ordered Zr0.5Ti0.5AgSi2 (space group P4mm, No. 99) | DFT (r2SCAN) | volume 16.1 Å³/atom